lanthanum rhodium palladium phosphide LaRhPdP2 [P4/nmm, tetragonal]; HSE06; density of states within about 0.2 eV of the Fermi level: 0.284 states/eV per atom